Computed values

crystal  symmetry  system  experiment  functional  remark  result
Tl2ZrBr6  R-3, no. 148  -  -  HISS+SOC  -  calculated direct band gap 3.998 eV
Sc2Ge2Se5  Cm, no. 8  -  -  HISS  -  calculated direct band gap 1.987 eV; harmonic mean of the directional hole effective masses 0.274 m0
Sn3Se2S4  P-1, no. 2  -  -  HSE06@PBE  -  calculated direct band gap 1.948 eV
PbSn4Se5  C2/m, no. 12  (100) face, 18.3-Å-thick slab  -  GGA-PBEsol  doubtful: the gap is so narrow that the bands may be crossed or inverted  calculated direct band gap 0.034 eV
Cs2CuAuI6  I4/mmm  (100) surface, 4.0 Å film  -  GGA-PBEsol  doubtful: the gap is so narrow that the bands may be crossed or inverted  calculated direct band gap 0.126 eV
SrSnS2  P21/m  -  -  HISS  -  calculated direct band gap 0.857 eV
MgGa2GeN4  I-42m, no. 121  (100) face, 11.4-Å-thick slab  -  mBEEF  -  calculated direct band gap 0.360 eV
BaTiO3  C2/c, no. 15  (001) face, 5.9-Å-thick slab  bulk BaTiO3 (tetragonal, P4mm): smallest direct gap 3.05 eV (single crystal, 298 K, from k^2 extrapolation, optical absorption edge)  HISS  -  calculated direct band gap 5.699 eV
MgCd4O5  I4/mmm  (110) surface, 6.9 Å film  -  HSE  -  calculated direct band gap 1.972 eV
ordered CsCl0.75Br0.25  I4/mmm, no. 139  (100) face, 7.0-Å-thick slab  -  HSE  -  calculated direct band gap 5.393 eV
MgHf2O5  Cmcm  (001) surface, 10.4 Å film  -  HSE06@PBE  -  calculated direct band gap 5.378 eV
full-Heusler Sr2AuBi  -  -  -  HSE12s  -  calculated direct band gap 0.569 eV
CsPdCl3  Ibam, no. 72  (110) face, 8.3-Å-thick slab  -  HSE12+SOC  -  calculated direct band gap 3.555 eV
La2PbI2  P-3m1, no. 164  free-standing 2D crystal, layer count 3  -  HSE06+D3(BJ)  -  calculated direct band gap 0.746 eV
AlNbO4  C2/c, no. 15  (110) face, 8.6-Å-thick slab  -  HSEsol  -  calculated direct band gap 3.921 eV
TlPtAsO6  P312, no. 149  (11-20) face, 10.2-Å-thick slab  -  r²SCAN-L  -  calculated direct band gap 0.336 eV